Crystal  Space group  Case  Method  EA [eV]  expt.
NaAlI4  Pnma  (100) surface, ending in 2 I over Na, from the bulk band edges  hybrid DFT (HSE06)  2.35  -
BaH2TeO2F4  Pmn21  (110) surface, ending in half a plane of H2F2 over F, from the bulk band edges  DFT (r2SCAN)  1.44  -
tetragonal Sr₂Ca₂P₂O(101)  I4/mmm, No. 139  half a layer of CaO termination above Sr, from the bulk band edges  hybrid DFT (HSE06)  0.95  -
triclinic GdAl₂₂O₃₄(001)  P1̄, No. 2  GdO₂ termination above 2 Al, from the bulk band edges  DFT (r2SCAN)  2.80  -
tetragonal vanadium antimonate(110)  I4₁md, No. 109  2 O termination above VSb, from the bulk band edges  DFT (r2SCAN)  5.85  -
Ca2AlTaO6  P21/c  (10-1) surface, ending in 2 O over O, from the bulk band edges  DFT (r2SCAN)  2.15  -
Cr2SeS3  P3m1  (0001) surface, ending in S over Cr and Se, from the bulk band edges  hybrid DFT (HSE06)  6.35  -
KCrO2  R-3m  (10-14) surface, ending in O over KCr, from the bulk band edges  r2SCAN+U  -0.24  -
tetragonal ordered MgTe₀.₅S₀.₅(001)  I4̄2d, No. 122  half a layer of Mg termination above TeS, from the bulk band edges  hybrid DFT (HSE06)  3.34  -
tetragonal SrRh₂F₁₁(110)  I4/mcm, No. 140  F (out of Rh₂F₄) termination above RhF₄, from the bulk band edges  DFT (r2SCAN)  7.33  -
tetragonal Ca₂Ge₇O₁₆(110)  P4̄b2, No. 117  4 O termination above 2 Ge, from the bulk band edges  hybrid DFT (HSE06)  4.13  -
orthorhombic C₁₂H₈Br₂FeN₄(010)  Pnnm, No. 58  N termination above H, from the bulk band edges  hybrid DFT (HSE06)  3.86  -
monoclinic CsMgCl₃·6H₂O(001)  C2/c, No. 15  half a layer of CsCl₂ termination above H, from the bulk band edges  DFT (r2SCAN)  1.62  -
ZnS  P3m1  (11-20) surface, ending in ZnS over ZnS, from the bulk band edges  DFT (r2SCAN)  3.61  ZnS (phase not stated): electron affinity 3.9 eV (300 K)
cubic ordered In₀.₂₅Al₀.₇₅P(110)  P4̄3m, No. 215  InAlP₂ termination above P, from the bulk band edges  DFT (r2SCAN)  3.71  -
tetragonal palladium(II) oxide chloride(101)  I4₁/amd, No. 141  half a layer of Pd termination above Cl, from the bulk band edges  DFT (r2SCAN)  5.31  -
tetragonal Sc₂MoO₆(110)  P4₂/mnm, No. 136  O termination above 2 O, from the bulk band edges  hybrid DFT (HSE06)  4.89  -
trigonal La₂CF₂(0001)  P3̄m1, No. 164  F termination above La, from the bulk band edges  hybrid DFT (HSE06)  2.26  -
hexagonal CsNiI₃(101̄1)  P6₃/mmc, No. 194  half a layer of I termination above Ni, from the bulk band edges  hybrid DFT (HSE06)  4.28  -
tetragonal zirconium orthogermanate(101)  I4₁/amd, No. 141  Zr termination above 2 O, from the bulk band edges  DFT (r2SCAN)  1.57  -
monoclinic In₂Sn₃S₇(101)  P2₁/m, No. 11  Sn termination above S, from the bulk band edges  hybrid DFT (HSE06)  4.92  -
triclinic ordered Hf₀.₇₅Zr₀.₂₅O₂(102̄)  P1̄, No. 2  4 O termination above 2 O, from the bulk band edges  hybrid DFT (HSE06)  1.43  -
monoclinic NbS₂Cl₂(010)  C2/m, No. 12  2 Cl termination above Nb, from the bulk band edges  r2SCAN+rVV10  4.82  -
orthorhombic Ca₄PNSe(001)  Cmcm, No. 63  half a layer of Ca termination above Ca₂PNSe, from the bulk band edges  DFT (r2SCAN)  0.85  -